Computed values

r2SCAN predicts that half-Heusler SnPtZr (-3% uniaxial deformation along [001]) has a softest optical mode frequency at q = 0 (negative if unstable) of 166.8 cm^-1.

r2SCAN predicts that WVO<sub>5</sub> [Amm2] (cell parameters taken from RuWO<sub>5</sub>) has a softest optical mode frequency at q = 0 (negative if unstable) of -559.6 cm^-1.

r2SCAN gives ordered BaTe<sub>0.75</sub>Se<sub>0.25</sub> [Pm-3m] (cell parameters taken from Ba<sub>4</sub>PoTe<sub>3</sub>) a softest optical mode frequency at q = 0 (negative if unstable) of 39.44 cm^-1, an average high-frequency dielectric constant of 5.031, a n<sub>avg</sub> (long-wavelength limit, mean over directions) of 2.243 and a refractive index difference n<sub>e</sub> − n<sub>o</sub> of 0.000.

GFN1-xTB (tight binding) predicts that ordered InP<sub>0.25</sub>As<sub>0.75</sub> [P3m1] has a softest optical mode frequency at q = 0 (negative if unstable) of 17.94 cm^-1.

r2SCAN predicts that AgPt<sub>8</sub> [I4/mmm] has a softest optical mode frequency at q = 0 (negative if unstable) of 92.03 cm^-1.

PBEsol gives Al<sub>2</sub>GaAs<sub>3</sub> [Imm2] (at p = 3 GPa) a softest optical mode frequency at q = 0 (negative if unstable) of 76.27 cm^-1, an average lattice thermal conductivity at 300 K of 40.63 W/(m K) and an average κ<sub>L</sub> at 300 K (isotopically pure) of 41.04 W/(m K).

PBEsol gives LiN<sub>3</sub> [I4/mcm] (remark: doubtful: two programs disagree under PBEsol) a softest optical mode frequency at q = 0 (negative if unstable) of -109.2 cm^-1.

PBEsol gives ScBa<sub>2</sub>O<sub>3</sub>Cl [P4/nmm] a softest optical mode frequency at q = 0 (negative if unstable) of 42.41 cm^-1, an average high-frequency dielectric constant of 4.140, a n<sub>avg</sub> (long-wavelength limit, mean over directions) of 2.035 and a refractive index difference n<sub>e</sub> − n<sub>o</sub> of -0.011.

r2SCAN predicts that CuPN2 [I-42d] (-1.2% uniaxial strain along [001]) has a softest optical mode frequency at q = 0 (negative if unstable) of 116.9 cm^-1, an average high-frequency dielectric constant of 6.048, a n<sub>avg</sub> (long-wavelength limit, mean over directions) of 2.459 and a refractive index difference n<sub>e</sub> − n<sub>o</sub> of -0.038.

r2SCAN gives Sc<sub>2</sub>Te<sub>2</sub>Se [Cc] (shear strain of +3% between the [010] and [001] directions) a softest optical mode frequency at q = 0 (negative if unstable) of 59.92 cm^-1.

PET-OMAD-S (machine-learned potential) predicts that In6N4PAs [P3m1] has a softest optical mode frequency at q = 0 (negative if unstable) of 32.47 cm^-1.

PBEsol gives ordered Sn<sub>0.5</sub>Si<sub>1.5</sub>C<sub>3</sub> [Cm] (at p = 10 GPa) a softest optical mode frequency at q = 0 (negative if unstable) of 125.0 cm^-1.

SevenNet-0 (machine-learned potential) gives Cd<sub>2</sub>Sb<sub>2</sub>O<sub>7</sub> [C2/m] a softest optical mode frequency at q = 0 (negative if unstable) of 66.39 cm^-1.

r2SCAN gives GaInW<sub>2</sub>O<sub>8</sub> [Imm2] (at p = 6 GPa) a softest optical mode frequency at q = 0 (negative if unstable) of 85.91 cm^-1.

GFN1-xTB (tight binding) predicts that ordered In<sub>0.75</sub>Ga<sub>0.25</sub>N [Pm] has a softest optical mode frequency at q = 0 (negative if unstable) of 67.47 cm^-1.

r²SCAN+D3(BJ)-ATM gives PdLiCsF<sub>6</sub> [P312] a softest optical mode frequency at q = 0 (negative if unstable) of 48.95 cm^-1, an average high-frequency dielectric constant of 2.318, a n<sub>avg</sub> (long-wavelength limit, mean over directions) of 1.523 and a refractive index difference n<sub>e</sub> − n<sub>o</sub> of -0.021.

PET-OMat-S (machine-learned potential) gives Nb<sub>4</sub>Ti [C2/m] a softest optical mode frequency at q = 0 (negative if unstable) of 93.97 cm^-1.

HSE06 predicts that Zn<sub>2</sub>Li<sub>2</sub>Ca<sub>3</sub>P<sub>4</sub> [P-3m1] has a softest optical mode frequency at q = 0 (negative if unstable) of 71.72 cm^-1.

PBEsol gives tau-AlMn [P4/mmm] (ε = +1% along [100], all other strain components zero) a softest optical mode frequency at q = 0 (negative if unstable) of 292.7 cm^-1.

EAM (force field) gives CuAl2-type Ta2Ni [I4/mcm] a softest optical mode frequency at q = 0 (negative if unstable) of 75.65 cm^-1.

PET-MAD-S 1.6 (machine-learned potential) predicts that Cd3GeN [Pm-3m] has a softest optical mode frequency at q = 0 (negative if unstable) of 26.55 cm^-1.

PBEsol gives Pb<sub>6</sub>S<sub>5</sub> [C2/m] a softest optical mode frequency at q = 0 (negative if unstable) of 31.15 cm^-1.

r2SCAN predicts that Ba<sub>2</sub>TlRbBr<sub>6</sub> [R3] has a softest optical mode frequency at q = 0 (negative if unstable) of 33.01 cm^-1, an average high-frequency dielectric constant of 2.806, a n<sub>avg</sub> (long-wavelength limit, mean over directions) of 1.675 and a refractive index difference n<sub>e</sub> − n<sub>o</sub> of -0.022.

HSE03+SOC gives PdSrSb [P6<sub>3</sub>/mmc] a softest optical mode frequency at q = 0 (negative if unstable) of 51.45 cm^-1.